DFT results

| compound | system | functional | magnetic moment within the SiH3's atomic spheres (at 12.38 fs) [μB] | magnetic moment within the SiH3's atomic spheres (at 22.9 fs) [μB] | magnetic moment within the SiH3's atomic spheres (at 38.3 fs) [μB] | magnetic moment within the SiH3's atomic spheres (at 60.3 fs) [μB] | magnetic moment within the SiH3's atomic spheres (at 93.3 fs) [μB] |
|---|---|---|---|---|---|---|---|
| initially bare Si(111), with adatoms and rest atoms (2×2), then modified (added H: 15.6 per nm²) | recoil ejection of SiH3 from the surface, kick along the outward normal to the group SiH3 as a whole, which has 1 Si-Si bond to the surface and whose Si lies 0.73 Å below the highest atom, 1.54 nm² cell at 0 K, one trajectory after a recoil of 3.928 eV | r²SCAN molecular dynamics | 0.00 | 0.00 | 0.00 | 0.22 | 0.28 |